First-principles data

| crystal | symmetry | theory | remark | static dielectric constant |
|---|---|---|---|---|
| Al5As2P2Sb | Imm2 | PBEsol | doubtful | 11.7 |